## SiC in P6_3mc, Fe_Si at a 90° Si-core Shockley partial on the (0001) basal plane, 4H polytype, Burgers vector 1/3⟨1-100⟩, line along ⟨11-20⟩, glide plane (0001), core structure: glide set, with the double-period reconstruction, one defect per 12.3 Å of line
r²SCAN results
remark: this method missed its lab check in Si
dislocation binding energy for a Fermi level 0.48 eV above the valence band maximum, positive if attractive: 2.09 eV
dislocation binding energy for a Fermi level 2.4 eV above the valence band maximum, positive if attractive: 1.11 eV

## InP in F-43m, P vacancy at the In core of the 60° perfect dislocation, Burgers vector 1/2⟨110⟩, line along ⟨110⟩, glide plane (111), core structure: glide set, with a 5/7 ring and a single period, one defect per 16.7 Å of line
dielectric-dependent r2SCAN hybrid on r2SCAN geometries results
remark: the same calculation in r2SCAN missed its lab check in Si; includes the potential of a charged line, which depends on the cell
binding energy to the dislocation in charge state +1 (positive = attractive): 1.02 eV

## GaN in P6_3mc, Ga-site Mn at a full basal ⟨a⟩ screw dislocation, Burgers vector 1/3⟨11-20⟩, line along ⟨11-20⟩, core structure: shuffle set, in the middle of a six-membered ring, one defect per 12.7 Å of line
r²SCAN results
remark: this method missed its lab check in Si
binding energy to the dislocation in charge state 0 (positive = attractive): 1.27 eV
binding energy to the dislocation in charge state +1 (positive = attractive): 1.04 eV
binding energy to the dislocation in charge state -1 (positive = attractive): 0.85 eV

## Si in Fd-3m, Au on Si's site at the Frank partial of vacancy type, Burgers vector 1/3⟨111⟩, line along ⟨110⟩, fault plane (111), core structure: 5/7 ring, with every atom fourfold, one defect per 15.4 Å of line
HSE06 on r2SCAN geometries results
remark: the same calculation in r2SCAN missed its lab check
dislocation binding energy for a Fermi level 0.17 eV above the valence band maximum, positive if attractive: 2.03 eV
dislocation binding energy for a Fermi level 0.92 eV above the valence band maximum, positive if attractive: 2.45 eV

## GaAs in F-43m, H interstitial at the perfect screw dislocation, Burgers vector 1/2⟨110⟩, line along ⟨110⟩, core structure: glide set, reconstructed with a double period, one defect per 16.0 Å of line
HSE06 on r2SCAN geometries results
remark: the same calculation in r2SCAN missed its lab check in Si
binding energy to the dislocation in charge state +1 (positive = attractive): 1.39 eV
binding energy to the dislocation in charge state -1 (positive = attractive): 1.55 eV

## AlN in P6_3mc, Li_i at a pure-edge threading dislocation with b = 1/3⟨11-20⟩, Burgers vector 1/3⟨11-20⟩, line along [0001], glide plane (1-100), core structure: 4 ring, one defect per 10.0 Å of line
dielectric-dependent r2SCAN hybrid on r2SCAN geometries results
remark: the same calculation in r2SCAN missed its lab check in Si; the clean core has a lower form, which was corrected for; the core shifts or is rebuilt, so it depends on the defects' spacing
binding energy to the dislocation in charge state +1 (positive = attractive): 1.64 eV

## GaSb in F-43m, Zn_Ga substitutional defect at a 90° Shockley partial with Ga core, Burgers vector 1/6⟨112⟩, line along ⟨110⟩, glide plane (111), core structure: glide set, with the double-period reconstruction, one defect per 17.3 Å of line
HSE06 on r2SCAN geometries results
remark: the same calculation in r2SCAN missed its lab check in Si; only the best place tried, as it's hardly bound or is repelled; includes the potential of a charged line, which depends on the cell; an electronic state is unsure
binding energy to the dislocation in charge state -1 (positive = attractive): -0.04 eV

## BAs in F-43m, Cd on B's site at the As core of the 30° Shockley partial, Burgers vector 1/6⟨112⟩, line along ⟨110⟩, glide plane (111), core structure: glide set, with its core atoms paired along the line, one defect per 13.5 Å of line
r²SCAN results
remark: this method missed its lab check in Si; the clean dislocation would itself be charged; includes the potential of a charged line, which depends on the cell
binding energy to the dislocation in charge state -1 (positive = attractive): 1.62 eV

## Nb in Im-3m, N_i at the pure screw dislocation, b = (1/2)⟨111⟩,, 1/2⟨111⟩ dislocation, line along ⟨111⟩, one defect every 8.5 Å along the dislocation
r2SCAN on PBEsol geometries results
remark: this method missed its lab check in other metals
Eb to the dislocation, positive if attractive: 0.12 eV

## GaP in F-43m, substitutional In on the Ga site at the P-core 90° Shockley partial, Burgers vector 1/6⟨112⟩, line along ⟨110⟩, glide plane (111), core structure: glide set, with the double-period reconstruction, one defect per 15.4 Å of line
dielectric-dependent r2SCAN hybrid on r2SCAN geometries results
remark: the same calculation in r2SCAN missed its lab check in Si; the core shifts or is rebuilt, so it depends on the defects' spacing; includes the potential of a charged line, which depends on the cell
binding energy to the dislocation (positive = attractive) for a mid-gap Fermi level, charge state -2 at the core and 0 in the bulk: 0.64 eV

## Ta in Im-3m, C_i at the 71° mixed 1/2⟨111⟩ dislocation, Burgers vector b = 1/2⟨111⟩, ξ = ⟨111⟩, glide on (110), linear defect density of 1 per 8.5 Å
RPBE on PBEsol geometries results
remark: the same calculation in r2SCAN missed its lab check
Eb to the dislocation, positive if attractive: 0.48 eV

## Au in Fm-3m, interstitial N at the 1/2⟨110⟩ 60° dislocation, Burgers vector 1/2⟨110⟩, line along ⟨110⟩, glide plane (111), one defect per 8.7 Å of line
RPBE on PBEsol geometries results
remark: the same calculation in r2SCAN missed its lab check in other metals
Eb to the dislocation, positive if attractive: 0.32 eV

## Ge in Fd-3m, Cu substituting for Ge at the 90° Shockley partial, Burgers vector 1/6⟨112⟩, line along ⟨110⟩, glide plane (111), core structure: glide set, with the single-period reconstruction, one defect per 16.1 Å of line
dielectric-dependent r2SCAN hybrid on r2SCAN geometries results
remark: the same calculation in r2SCAN missed its lab check in Si; the clean core has a lower form, which was corrected for; an electronic state is unsure
binding energy to the dislocation (positive = attractive) for a mid-gap Fermi level, charge state -1 at the core and -2 in the bulk: 1.21 eV

## ZnO in P63mc, interstitial Cu at the threading edge (a-type) dislocation, Burgers vector 1/3⟨11-20⟩, line along [0001], glide plane (1-100), core structure: 8 ring, one defect per 10.4 Å of line
HSE06 on r2SCAN geometries results
remark: the same calculation in r2SCAN missed its lab check in Si
binding energy to the dislocation in charge state +1 (positive = attractive): 1.81 eV

## AlAs in F-43m, Cu interstitial at the As-core 30° Shockley partial dislocation, Burgers vector 1/6⟨112⟩, line along ⟨110⟩, glide plane (111), core structure: glide set, with its core atoms paired along the line, one defect per 16.1 Å of line
HSE06 on r2SCAN geometries results
remark: the same calculation in r2SCAN missed its lab check in Si; includes the potential of a charged line, which depends on the cell
dislocation binding energy for a Fermi level 0.68 eV above the valence band maximum, positive if attractive: 0.30 eV
dislocation binding energy for a Fermi level 1.34 eV above the valence band maximum, positive if attractive: 1.62 eV